Calculated properties

According to DFT-r2SCAN, the calcium nickel arsenide CaNi5As2 (space group Immm, No. 71) has a ⟨V_Bader⟩(Ca) of 12.5 Å3, a ⟨V_Bader⟩(Ni) of 12.9 Å3 and a ⟨V_Bader⟩(As) of 17.0 Å3.
At the r2SCAN+rVV10 level, Pb2SeI2 (space group R-3m) shows a dNN(Pb–Se) of 3.09 Å and a dNN(Pb–I) of 3.22 Å.
At the DFT-r2SCAN level, PbOs(PO4)2 (space group C2/m, No. 12) shows a Pb 6s orbital occupancy per atom of 2.0, an occupied Pb 6s band center relative to the valence band maximum of -6.92 eV, a Pb 6p orbital occupancy per atom of 0.7, an occupied Pb 6p band center relative to the valence band maximum of -5.46 eV, an Os 5d orbital occupancy per atom of 5.7 and an occupied Os 5d band center relative to the valence band maximum of -3.80 eV.
According to DFT-r2SCAN, NiAs-type RhTe has a ⟨V_Bader⟩(Rh) of 17.1 Å3 and a ⟨V_Bader⟩(Te) of 22.9 Å3.
At the DFT-r2SCAN level, the 119Sn Mössbauer spectrum of Y-Pt-Sn compound Y3PtSn2 (space group Pnma, No. 62) shows an average isomer shift relative to CaSnO3 or SnO2 of 1.74 mm/s.
According to DFT-r2SCAN, the Y-Ag compound Y3Ag5 (space group P-62m, No. 189) has a ΔHf of -0.25 eV per atom.
At the r2SCAN+rVV10 level, C7H16N2O4 (space group P2_1, No. 4) shows a ΔHf of -0.48 eV per atom.
At the DFT-r2SCAN level, Ca4Pd4Ge3 (space group C2/c) shows an orbital-resolved DOS at EF for Ca 3d (eV⁻¹ per Ca atom) of 0.25, an orbital-resolved DOS at EF for Pd 4d (eV⁻¹ per Pd atom) of 0.21, an orbital-resolved DOS at EF for Ge 4s (eV⁻¹ per Ge atom) of 0.029 and an orbital-resolved DOS at EF for Ge 4p (eV⁻¹ per Ge atom) of 0.54.